- C7H7Cl2CuN7 (No. 2): r2SCAN+D3(BJ) softest optical mode frequency at q = 0 (negative if unstable) 22.90 cm⁻¹
- AlFeNbMg (No. 216): PET-OMat-S (machine-learned potential) softest optical mode frequency at q = 0 (negative if unstable) 193.1 cm⁻¹
- SnNbS2Se2 (No. 12): rVV10 softest optical mode frequency at q = 0 (negative if unstable) -127.3 cm⁻¹
- molybdenum phosphide (MoP) (No. 194), +2% biaxial strain in the (0001) plane, other dimensions held: PET-OMat-S (machine-learned potential) softest optical mode frequency at q = 0 (negative if unstable) 150.5 cm⁻¹